First-principles data

Task: estimate the DFT (r2SCAN) result for rubidium zinc gold sulfide (RbZnAuS2) [Cmme] (remark: without LO-TO splitting).
Answer: ω_max(Γ) 335 cm-1

Task: estimate the DFT (PBEsol) result for the Ti-Au-In compound TiAuIn [P63/mmc] (remark: without LO-TO splitting).
Answer: ω_max(Γ) 197 cm-1

Task: estimate the PET-OMat-S (machine-learned potential) result for ZrTaRu2 [P4/mmm] (remark: without LO-TO splitting).
Answer: ω_max(Γ) 206 cm-1

Task: estimate the DFT (PBEsol) result for gallium aluminum antimonide (GaAl6Sb7) [I-4m2] (remark: without LO-TO splitting).
Answer: ω_max(Γ) 334 cm-1

Task: estimate the PET-MAD-S 1.6 (machine-learned potential) result for AgTeF6 [Fm-3m] (+1.6% biaxial strain in the (111) plane) (remark: without LO-TO splitting).
Answer: ω_max(Γ) 452 cm-1

Task: estimate the DFT (r2SCAN) result for NiBi2 [C2/m] (remark: without LO-TO splitting).
Answer: ω_max(Γ) 211 cm-1

Q: What does DFT (r2SCAN) give for the Y-Zr-Bi compound YZrBi [I4/mmm] (lattice fixed to that of ScZrBi) (remark: without LO-TO splitting)?
A: The ω_max(Γ) is 219 cm-1.

Q: What does hybrid DFT (HSE06) give for magnesium mercury beryllium sulfide (MgHgBeS3) [Imm2] (-4.5% (001) biaxial strain, out-of-plane dimension fixed) (remark: without LO-TO splitting)?
A: The ω_max(Γ) is 596 cm-1.

Q: What does hybrid DFT (HSE06) give for Cd1 O5 Si1 Sn1 [C2/c] (16 GPa) (remark: without LO-TO splitting)?
A: The ω_max(Γ) is 1037 cm-1.

Q: What does MACE-MPA-0 (machine-learned potential) give for ruthenium nickel silicide (RuNiSi2) [Cm] (remark: without LO-TO splitting)?
A: The ω_max(Γ) is 327 cm-1.

Q: What does DFT (PBEsol) give for Mg1 O6 Si1 Y2 [I4/m] (remark: without LO-TO splitting)?
A: The ω_max(Γ) is 796 cm-1.

Task: estimate the PET-MAD-S 1.6 (machine-learned potential) result for the Ca-Au-Al compound CaAuAl [P4/nmm] (remark: without LO-TO splitting).
Answer: ω_max(Γ) 282 cm-1